Crystal & Case & Functional & Remark & O K-edge absorption cross section at the 1st of 3 peaks [Mb] & O K-edge XAS peak cross-section (peak 2 of 3) [Mb] & O K-edge NEXAFS cross section at the 3rd of 3 maxima [Mb] \\
\hline
amorphous InGaZnO4 & O atom (neighbours Zn at 2.06 Å (which has 4 O), In at 2.11 Å (5 O), In at 2.15 Å (5 O), In at 2.24 Å (6 O); 2.32 Å from the defect) at an O vacancy (charge +2; the missing O was bonded to 2 In, 1 Ga and 1 Zn; nearest metals In at 2.3 Å, In at 2.3 Å, Zn at 2.5 Å, Ga at 2.9 Å and Ga at 3.2 Å), 1 eV broadening, energy scale calibrated to ZnO's measured peak & r²SCAN with half a core hole & not checked against measurements; a learned potential made the glass & 1.24 & 0.83 & 0.84 \\